Calculated properties

Q: What does r2SCAN ΔSCF on r2SCAN+rVV10 geometries give for a surface Ta atom (bonded to 10 Ta, and to F of the adsorbate; level with the adsorbate-free surface's top heavy atom; one of 5 alike) beside reacted ClF3 (split into Cl (on Ta) and 3 × F (on Ta)) on bare Ta(110) (coverage 0.81 per nm²) (remark: its lab check passed, but had no case like this; other products may be lower)?
A: The EB(Ta 4f7/2) (EF = 0, calibrated to one experimental line) is 22.15 eV, the Ta 4f7/2 relative binding energy (substrate line set to zero) is 0.58 eV, the initial-state contribution to the Ta 4f7/2 core-level shift relative to the substrate peak is 0.69 eV and the Ta 4f7/2 final-state shift vs. the substrate line is -0.11 eV.